First-principles data

* Al2 Se4 Te1 [I4/m]: SOGGA single-crystal elastic constant C33 94.69 GPa, single-crystal elastic constant C44 21.70 GPa, Poisson's ratio (Hill) 0.159, speed of sound (longitudinal, polycrystalline) 3.519 km/s, speed of sound (shear waves, polycrystal) 2.240 km/s, Debye temperature from elastic constants 253.2 K